* ordered MgTe0.5S0.5 (P4/mmm): PBEsol energy of mixing from MgTe and MgS in the Fm-3m structure 143.4 meV/atom
* (110)-oriented NaCl-type tin(II) selenide surface, 6.4 Å thin film: HSE06 work function 4.09 eV [measured: SnSe (Pnma): work function 3.9 eV]
* LiAgMgC2O6 (P1): PBE (remark: doubtful: it includes the strain energy of another functional's geometry) energy of mixing from Ag2MgC2O6 and Li2MgC2O6 in the R-3 structure 21.39 meV/atom
* indium gallium aluminum phosphide (InGaAlP3) (Cm), ε_biaxial = +1.6%, strain plane (100) in the ordered-cell basis: PBEsol lattice constant a 13.04 Å, lattice constant b 4.012 Å, lattice constant c 5.686 Å
* Co-Pd compound Co4Pd3 (C2/m), copper substitutional on palladium (Cu_{Pd}) (site 2 of 2), Cu doping level: 16.7%: rVV10 (remark: doubtful: the average over energy may be far from the value at the Fermi level itself, and can even change the other way) density of states within about 0.4 eV of the Fermi level 1.011 states/eV per atom, spin polarisation near the Fermi level -61.12 %
* wurtzite indium monophosphide (P63mc), lead substitutional on indium (Pb_{In}), 1 out of 18: rev-vdW-DF2 theoretical gap between filled and empty levels 0.000 eV
* (11-20)-oriented SnSeTe surface (P3m1), 8.3 Å thin film: PBE density of states within about 0.2 eV of the Fermi level 0.452 states/eV per atom
* (010)-oriented ordered Ge0.5Si0.5O2 surface (P21/c), 8.6 Å thin film: PBEsol theoretical smallest direct gap 3.018 eV
* calcium manganese silicide (CaMnSi) (P4/nmm), (100) surface, 7.8 Å thin film: MACE-MPA-0 (machine-learned potential) surface energy 1.03 J/m²
* MgZnSe2 (P3m1), neutral Se-on-Zn antisite, under -0.8% of biaxial strain in the (0001) plane, 36-atom cell: PBEsol mean outward shift of the defect site's first shell of neighbours 0.205 Å, largest shift of a host atom 0.268 Å
* indium aluminum antimonide (In5AlSb6) (P1), zinc substitutional on indium (Zn_{In}) (site 1 of 5), 1 out of 10: LAK theoretical widest gap near the Fermi level 0.400 eV, theoretical gap between filled and empty levels 0.000 eV
* B3 zinc monoxide: PBE shear modulus (Hill average) 40.97 GPa, Young's modulus (Hill average) 111.2 GPa, elastic constant C11 156.4 GPa, elastic constant C12 115.4 GPa, elastic constant C44 64.93 GPa, Poisson's ratio (Hill average) 0.356 [measured: ZnO (P63mc): shear modulus 45.6 GPa (ceramic, pore-free), Poisson's ratio 0.36 (polycrystal, 298 K); ZnO (wurtzite, P63mc): Young's modulus 124 GPa (Voigt average from measured single-crystal stiffnesses)]
* hcp Ni (P63/mmc), (0001) surface, 8.0 Å film: CHGNet 0.3.0 (machine-learned potential) surface energy 1.72 J/m² [measured: Ni (Fm-3m): mean surface energy 2.28 J/m²]
* 2H-tungsten(IV) sulfide (P63/mmc), neutral sulfur antisite on the tungsten site (S_{W}), 24 atoms per supercell: vdW-DF-cx theoretical widest gap near the Fermi level 0.321 eV [measured: undoped WS2 (P63/mmc): band gap 1.4 eV (indirect, bulk)]
* SiC3O8 (C2): PBEsol bulk modulus 89 GPa
* (010)-oriented Ca4CTeI2 surface (C2/m), 4.2 Å thin film: PBE surface energy 0.39 J/m²
* Sc2AlN3 (Cmc21), (100) surface, 5.3 Å film: LDA electron affinity 2.32 eV
* WMoSe4 (Pmma), sheet, 1 layer: r2SCAN+rVV10 cleavage energy 0.36 J/m²
* Mg6GaSb (Pmm2), Bi substituting for Sb, 1 in 4: r2SCAN+D3(BJ) (remark: doubtful: it includes the strain energy of another functional's geometry) substitution energy 0.30 eV
* reidite (zirconium(IV) silicate), vanadium substitutional on zirconium, 1 out of 4: PBEsol lattice constant a 4.699 Å, lattice constant c 10.28 Å, mean distance from the doped site to its 8 nearest neighbours 2.108 Å, change in volume per atom -3.279 %
* MgSnO3 (magnesium metastannate), film, in (0001) orientation,, ~10 Å thick, outermost Mg replaced by Cd: HSEsol electron affinity 3.33 eV
* magnesium mercury telluride (MgHg2Te3) (I-4m2), (100) surface, 6.9 Å thin film: PBEsol electron affinity 3.98 eV
* ordered Mg0.5Zn0.5SiO3 (R3): PBE (remark: doubtful) hole mass (harmonic mean over directions) 2.490 m_e
* Cs2PbGeI6 (P4/m): PBEsol hole mass (harmonic mean over directions) 0.155 m_e
* KLiTa2O6 (R3): HSE06@PBE theoretical band gap 4.45 eV
* TiPtS2Se2 (P-3m1), gallium substitutional on platinum (Ga_{Pt}), 1 out of 4: vdW-DF-C09 (remark: doubtful: it includes the strain energy of another functional's geometry) substitution energy -0.25 eV
* (001)-oriented Cs3HF2 surface (Immm), 6.4 Å thin film: r2SCAN ionization potential 3.66 eV
* ScInGa2O6 (P-3m1), (10-10) surface, 8.6 Å film: PBE (remark: doubtful: it includes the strain energy of another functional's geometry) surface energy 0.84 J/m²
* Li16Nb2P8O (R-3): MACE-MPA-0 (machine-learned potential) volume 16.0 Å³ per atom
* ordered Sb2S0.5Se0.5Te2 (P1), neutral native selenium interstitial (Se_{i}), pure-element reservoirs, 30-atom supercell: PET-OMAD-S+D3(BJ) (machine-learned potential) defect formation energy 1.25 eV
* herzenbergite (stannous sulfide), bromine substitutional on sulfur (Br_{S}), +2.4% (100) epitaxial strain, dopant fraction 1/16: rVV10 (remark: doubtful) substitution energy 0.25 eV
* yttrium scandium nitride (YSc5N6) (C2/m), (100) surface, 9.6 Å thin film: r2SCAN theoretical smallest direct gap 0.883 eV